- K2AuAs (Cmcm): r²SCAN+rVV10 density 5.08 g/cm3, signed distance to the hull of all other phases (positive above) -58 meV per atom, cohesive energy per atom 2.78 eV atom⁻¹